Be2ZnCd2SSe4 in #8, Cm order with 67% unlike pairs
functional: r2SCAN
cell volume per atom: 21.8 Å³ per atom

BiH3 in Ama2
functional: rev-vdW-DF2
remark: doubtful
cell volume per atom: 18.2 Å³ per atom

CdPb4Se5 in #139
functional: GFN1-xTB (tight binding)
cell volume per atom: 26.0 Å³ per atom

MgZn2O3 in #119
functional: SevenNet-l3i5 (machine-learned potential)
cell volume per atom: 12.3 Å³ per atom